Task: estimate the r2SCAN+U result for Ba₄O₁₂Ta₃V (space group Im3̄m).
Answer: elastic stiffness constant C11 312 GPa, elastic stiffness constant C12 89.0 GPa and elastic stiffness constant C44 92.4 GPa